At the GGA-PBE level, Mg3ZnS3Te in Amm2 shows a hole effective mass m_h* harmonically averaged over directions of 0.357 m_e, a G_H of 19.46 GPa, a Young's modulus (Voigt–Reuss–Hill average) of 51.81 GPa, a max. Γ phonon freq. (computed cell) of 330.7 cm-1, an energy relative to the composition-weighted average of Zn4S3Te and Mg4S3Te in their Amm2 forms of -30.24 meV per atom and a Poisson's ratio (Hill) of 0.331.